BaMgO<sub>5</sub>Y<sub>2</sub> (Immm) by r2SCAN meta-GGA → energy of formation -3.4 eV per atom
Sc4RhGa3 (P4/mmm) by r2SCAN meta-GGA → energy of formation -0.7 eV per atom
Cu<sub>4</sub>Mg<sub>2</sub>NiZn (P4/mmm) by r2SCAN meta-GGA → energy of formation 0.0 eV per atom
Bi<sub>2</sub>I<sub>3</sub>SbSr<sub>6</sub> (C2/m) by r2SCAN+rVV10 → energy of formation -1.5 eV per atom
Zr2ZnGe2 (C2/m) by r2SCAN meta-GGA → energy of formation -0.7 eV per atom
BiLa<sub>6</sub>Te<sub>5</sub> (C2/m) by r2SCAN+rVV10 → energy of formation -1.8 eV per atom
Ag<sub>2</sub>LaScSn<sub>2</sub> (P3m1) by r2SCAN meta-GGA → energy of formation -0.6 eV per atom
La4TeS3 (P63/mmc) by r2SCAN+rVV10 → energy of formation -2.3 eV per atom
C<sub>10</sub>H<sub>20</sub>N<sub>2</sub>O<sub>2</sub> (P-1) by r2SCAN+rVV10 → energy of formation -0.3 eV per atom
InNi<sub>5</sub>Y<sub>12</sub> (Immm) by r2SCAN meta-GGA → energy of formation -0.3 eV per atom
ZrBeHg (Cmcm) by r2SCAN meta-GGA → energy of formation -0.2 eV per atom
PdSe (R3m) by r2SCAN meta-GGA → energy of formation -0.3 eV per atom
AtNTh (P4/nmm) by r2SCAN+rVV10 → energy of formation -1.9 eV per atom
AlSr (Pmmn) by r2SCAN meta-GGA → energy of formation -0.2 eV per atom
SeTeV (C2/m) by r2SCAN+rVV10 → energy of formation -0.7 eV per atom
In<sub>2</sub>La<sub>5</sub>Pd (Pbam) by r2SCAN meta-GGA → energy of formation -0.6 eV per atom
GaNi<sub>2</sub>Zn (P4/mmm) by r2SCAN meta-GGA → energy of formation -0.3 eV per atom
Cd<sub>2</sub>La<sub>15</sub>Rh<sub>5</sub> (R3m) by r2SCAN meta-GGA → energy of formation -0.5 eV per atom
CuPrSe<sub>3</sub>Sr (Pnma) by r2SCAN+rVV10 → energy of formation -1.8 eV per atom
AtCl<sub>3</sub>Mn<sub>2</sub> (P-3m1) by r2SCAN+U+rVV10 → energy of formation -1.4 eV per atom
K<sub>2</sub>PuSbTe<sub>4</sub> (P2/m) by r2SCAN+rVV10 → energy of formation -1.0 eV per atom
AuSn<sub>2</sub>Zr (P4/nmm) by r2SCAN meta-GGA → energy of formation -0.4 eV per atom
KHC5O4S2 (P21/c) by r2SCAN+rVV10 → energy of formation -0.7 eV per atom
Fe<sub>14</sub>GaMn (Cmmm) by r2SCAN meta-GGA → energy of formation 0.0 eV per atom